DFT results

According to r²SCAN, W3S2 (space group I4/mmm) (on the lattice of Nb3S2) has a density of states within about 0.2 eV of the Fermi level of 0.791 states/eV per atom.

At the WC level, HfMo5 (space group Cmmm) (on the lattice of VMo5) shows a density of states within about 0.2 eV of the Fermi level of 0.453 states/eV per atom.